Calculated properties

Compound & Case & Functional & Remark & Result \\
\hline
a shorted capacitor of wurtzite ZnO (0001) between N-ended NbN(111) electrodes & 8 cation planes thick, rock-salt NbN strained to fit the film, abrupt single-domain model, at the interface that the polarization points away from & r2SCAN+rVV10 & not checked against measurements; an electrode reconstructed & areal density of contacts from the film's O to the electrode's Nb 11.1 per nm²; shortest length of contacts from the film's O to the electrode's Nb 2.25 Å; mean length of contacts from the film's O to the electrode's Nb 2.25 Å \\
short-circuited NbN(111)/HfO₂(001)/NbN(111) capacitor with a polar Pca2_1 film and N-terminated electrodes & 8 cation planes thick, rock-salt NbN strained to fit the film, abrupt single-domain model, polarization counted from cubic fluorite, at the interface that the polarization points away from & r2SCAN+rVV10 & not checked against measurements; an electrode reconstructed; the film reconstructed here & areal density of contacts from the film's O to the electrode's Nb 12.7 per nm²; shortest length of contacts from the film's O to the electrode's Nb 1.93 Å; mean length of contacts from the film's O to the electrode's Nb 2.14 Å; areal density of contacts from the film's Hf to the electrode's N 5.1 per nm²; shortest length of contacts from the film's Hf to the electrode's N 2.19 Å; mean length of contacts from the film's Hf to the electrode's N 2.23 Å \\
a shorted capacitor of polar (Pca21) Hf0.5Zr0.5O2 (001) between Nb(110) electrodes & 8 cation planes thick, ordered alloy, bcc Nb strained to fit the film, abrupt single-domain model, polarization counted from cubic fluorite, at the interface that the polarization points toward & r2SCAN+rVV10 & not checked against measurements; the film reconstructed here & areal density of contacts from the film's O to the electrode's Nb 15.1 per nm²; shortest length of contacts from the film's O to the electrode's Nb 2.09 Å; mean length of contacts from the film's O to the electrode's Nb 2.27 Å; areal density of contacts from the film's Zr to the electrode's Nb 16.4 per nm²; shortest length of contacts from the film's Zr to the electrode's Nb 2.84 Å; mean length of contacts from the film's Zr to the electrode's Nb 3.27 Å \\
wurtzite-phase Zn₀.₆₇Mg₀.₃₃O (0001) layer between two grounded Nb-terminated NbN (111) contacts & 8 cation planes thick, ordered alloy with zigzag chains of the rarer cation, rock-salt NbN strained to fit the film, single domain, at the interface that the polarization points toward & r2SCAN+rVV10 & not checked against measurements; an interface reacted; the film reconstructed here & areal density of contacts from the film's O to the electrode's Nb 14.7 per nm²; shortest length of contacts from the film's O to the electrode's Nb 2.08 Å; mean length of contacts from the film's O to the electrode's Nb 2.17 Å; areal density of contacts from the film's Zn to the electrode's Nb 22.0 per nm²; shortest length of contacts from the film's Zn to the electrode's Nb 2.74 Å; mean length of contacts from the film's Zn to the electrode's Nb 2.87 Å \\